Computed values

With r2SCAN on HSE06 geometries, we obtain for the Si_C–V_C center in diamond (C) (charge 0, spin 1, about D3d symmetry, nucleus: C with 3 C at 1.52 to 1.54 Å and 1 Si at 1.99 Å, with the most spin, mean of 6 alike) (remark: in a test radical the isotropic part was over 25% off the all-electron value) an isotropic ¹³C hyperfine coupling a of 38.6 MHz and an axial ¹³C hyperfine coupling b (A∥ = a + 2b) of 11.2 MHz.

Calculations on the Si_C–O_i center in 4H-SiC (P63mc, No. 186) (4H polytype, charge -1, spin 1/2, on the hexagonal site of C, about Cs symmetry, nucleus: C with 4 Si at 1.86 to 1.91 Å, 4.25 Å from the atom with the most spin) with DFT-HSE06 (remark: this charge is never the stable one) yield an isotropic ¹³C hyperfine coupling a of 17.6 MHz, an axial ¹³C hyperfine coupling b (A∥ = a + 2b) of 1.64 MHz, a net spin on the atom (in its Voronoi cell) of 0.017 electrons, a net s spin on the atom (in its PAW sphere) of 0.003 electrons and a net p spin on the atom (in its PAW sphere) of 0.008 electrons.